Simulation summary

1. wurtzite ZnO in P63mc, Sn on Zn's site next to a vacancy of Zn, charge +1, spin 1/2, about C1 symmetry, nucleus: Zn with 4 O at 1.97 to 1.98 Å, 3.55 Å from the atom with the most spin: PBEsol on HSE06 geometries quadrupole coupling constant of ⁶⁷Zn -0.70 MHz, net spin within the atom's Voronoi cell 0.003 electrons